Relaxed structures from a DFT study of Li on Zn's site next to Mg on Zn's site in InGaZnO4 (P2/m); Ga and Zn ordered in rows

They can include metastable forms, forms that only their symmetry keeps from distorting, and reference structures, such as a clean host or a free molecule. Many lattices were held, and may come from another functional. Learned potentials proposed many of the starting structures, and made any amorphous part.

A supercell with the defect (24 Ga, 24 In, 1 Li, 1 Mg, 96 O and 22 Zn atoms, charge +1, net moment 2 μB), relaxed in HSE06:
168
Lattice="-6.6269 -7.6318 8.5523 -6.6422 7.5823 -8.6074 -3.3892 -9.5682 -8.6349" pbc="T T T"
O -9.908 -1.915 -14.986
Ga -8.385 -2.897 -14.523
O -13.352 -5.799 -12.843
O -6.738 -5.753 -12.809
O -9.962 -5.764 -12.697
O -11.606 -2.89 -12.742
O -8.366 -2.912 -12.682
O -9.998 -0.084 -12.681
O -8.315 2.768 -12.673
In -11.672 -4.827 -11.762
In -8.356 -4.849 -11.596
In -6.677 -1.95 -11.587
In -8.322 0.897 -11.585
In -10.035 -1.989 -11.547
O -11.696 -6.745 -10.733
O -6.696 -3.891 -10.641
O -8.355 -1.023 -10.612
O -8.353 -6.757 -10.547
O -10.029 -3.905 -10.533
Zn -11.636 -6.712 -8.759
Ga -13.281 -9.561 -8.696
Ga -14.924 -6.718 -8.696
Zn -5.097 -6.705 -8.709
Zn -6.679 -3.872 -8.654
Ga -8.368 -6.747 -8.602
Ga -10.021 -3.89 -8.585
Zn -8.333 -1.016 -8.626
Ga -5.02 -1.001 -8.578
Ga -6.673 1.849 -8.58
O -13.344 -7.701 -8.431
O -6.757 -7.721 -8.395
O -8.404 -4.862 -8.421
O -10.063 -2.005 -8.424
O -6.724 3.733 -8.377
O -9.975 -7.656 -8.316
O -11.629 -4.805 -8.302
O -4.967 -4.8 -8.277
O -6.614 -1.936 -8.285
O -8.273 0.932 -8.286
O -13.485 -9.671 -6.588
O -15.12 -6.837 -6.59
O -8.391 -6.751 -6.459
O -10.038 -3.901 -6.46
O -11.691 -1.046 -6.463
O -6.751 -9.604 -6.417
O -9.974 -9.549 -6.364
O -4.891 -6.74 -6.397
O -3.392 -3.879 -6.435
O -5.039 -1.021 -6.432
O -6.689 1.844 -6.431
O -8.343 4.692 -6.389
O -4.938 4.866 -6.377
O -11.621 -6.71 -6.339
O -13.262 -3.859 -6.344
O -6.597 -3.843 -6.338
O -8.256 -0.976 -6.344
O -9.91 1.886 -6.341
Ga -8.352 -10.519 -6.172
Mg -5.018 -10.507 -6.176
Ga -9.999 -7.67 -6.159
Ga -11.647 -4.822 -6.161
Zn -11.693 -10.533 -6.11
Zn -13.342 -7.701 -6.118
Zn -6.684 -7.676 -6.07
Zn -8.327 -4.815 -6.058
Ga -4.979 -4.82 -6.138
Zn -9.983 -1.96 -6.058
Ga -6.635 -1.952 -6.134
Ga -8.292 0.916 -6.145
Zn -3.334 -1.938 -6.031
Zn -4.985 0.919 -6.044
Zn -6.645 3.781 -6.047
Ga -3.354 -7.687 -5.914
O -8.368 -10.528 -4.226
O -9.999 -7.674 -4.219
O -11.645 -4.818 -4.217
O -5.002 -4.835 -4.2
O -13.297 -1.973 -4.223
O -6.652 -1.953 -4.197
O -8.295 0.907 -4.208
O -10.001 -13.389 -4.115
O -11.676 -10.506 -4.123
O -13.326 -7.693 -4.13
O -6.633 -7.622 -4.085
O -8.304 -4.791 -4.079
O -9.959 -1.934 -4.079
O -11.593 0.919 -4.1
O -4.961 0.93 -4.059
O -3.305 -1.922 -4.047
In -11.672 -12.443 -3.138
In -8.354 -12.426 -3.127
In -10.001 -9.578 -3.107
In -6.677 -9.567 -3.143
In -11.649 -6.725 -3.125
In -8.333 -6.712 -3.085
In -13.3 -3.872 -3.12
In -9.978 -3.854 -3.083
In -6.659 -3.849 -3.077
In -3.339 -3.84 -3.067
In -11.642 -0.993 -3.098
In -8.299 -0.995 -3.093
In -4.982 -0.986 -3.056
In -9.945 1.871 -3.124
In -6.632 1.872 -3.075
In -3.321 1.881 -3.064
In -5.032 -6.689 -2.99
In -1.661 -0.963 -3.023
O -11.701 -14.363 -2.129
O -6.695 -11.479 -2.127
O -8.345 -8.634 -2.106
O -10.011 -5.773 -2.093
O -11.658 -2.916 -2.091
O -5.018 -2.91 -2.066
O -6.665 -0.045 -2.071
O -8.333 -14.331 -2.001
O -10.008 -11.489 -1.991
O -11.644 -8.616 -1.978
O -13.282 -5.773 -1.977
O -3.37 -5.738 -2.032
O -8.315 -2.887 -1.953
O -9.94 -0.019 -1.973
O -5.049 -8.61 -1.924
O -6.681 -5.738 -1.937
O -1.672 -2.883 -1.93
O -3.319 -0.02 -1.924
Zn -6.665 -11.452 -0.146
Zn -8.329 -8.615 -0.12
Zn -9.979 -5.762 -0.111
Zn -11.64 -2.962 -0.12
Zn -4.992 -2.88 -0.077
Li -0.092 -0.054 -0.107
Zn -6.617 -0.021 -0.089
O -9.926 -15.283 -0.027
Ga -10.005 -11.488 -0.049
Ga -5.038 -8.611 0.023
Ga -6.684 -5.749 0.009
Zn -3.345 -5.728 -0.045
Ga -8.32 -2.895 -0.017
Ga -1.689 -2.858 0.011
O -11.561 -0.93 0.004
Ga -3.315 -0.041 0.014
O -8.376 -12.447 0.159
O -10.041 -9.613 0.153
O -11.69 -6.752 0.172
O -5.069 -6.724 0.191
O -6.714 -3.863 0.197
O -8.34 -1.004 0.199
O -6.636 -9.542 0.305
O -8.282 -6.681 0.29
O -9.925 -3.817 0.294
O -3.282 -3.789 0.328
O -1.734 -1.006 0.29
O -4.929 -0.941 0.318
O -6.7 -5.763 2.141
O -8.349 -2.897 2.147
O -8.261 -8.569 2.245
O -9.91 -5.694 2.249
O -4.923 -2.835 2.272
Ga -6.657 -9.553 2.443
Ga -8.302 -6.687 2.442
Ga -9.951 -3.811 2.437
Zn -8.328 -12.439 2.499
Zn -4.991 -6.683 2.527
Zn -6.638 -3.823 2.531
Ga -3.303 -3.806 2.454
O -8.306 -6.693 4.382
In -6.633 -5.749 5.505
O -6.649 -7.642 6.525
